Calculations on Ru solute at the Σ13 (431)/[-111] symmetrical tilt grain boundary of fcc Cu (one solute atom per 0.98 nm²) with r2SCAN meta-GGA (remark: not checked against measurements) yield a surface segregation energy from a substitutional site in bulk Cu, solute at its most stable site on either fracture surface (negative if bound) of 0.01 eV.
With r2SCAN meta-GGA, we obtain for Ge at the Cu(111)/β-Si3N4(0001) coincidence interface (one solute atom per 0.50 nm², matched at 9:1 surface cells, rotated by 0°, Si3N4 strained by -0.3% and -0.3%) (remark: not checked against measurements; an idealized interface, with no sites tried inside the Si3N4; the conductor would break within itself first; the fracture surfaces are metastable) an E_seg^FS, solute from a bulk substitutional site in Cu to the Cu fracture surface (negative = binding) of -0.96 eV.
With r2SCAN meta-GGA, we obtain for Ti impurity at the coincidence-matched Cu(111)/Ta(110) (bcc) heterointerface (one solute atom per 0.78 nm², matched at 14:10 surface cells, rotated by 10.2°, Ta strained by 3.1% and -2.7%) (remark: not checked against measurements; an idealized interface, with no sites tried inside the Ta; the conductor would break within itself first) an E_seg^FS, solute from a bulk substitutional site in Cu to the Cu fracture surface (negative = binding) of -0.11 eV.